Simulation summary

Task: estimate the r²SCAN+rVV10 result for Mg2Al2Se5 in P-3m1.
Answer: calculated density 3.97 g/cm3, decomposition energy ΔEd (compound minus competing phases) 17 meV per atom and E_coh per atom 3.94 eV/atom

Task: estimate the HSE result for Na2Ba3Po2F4 in I4/mmm.
Answer: calculated bandgap energy 2.80 eV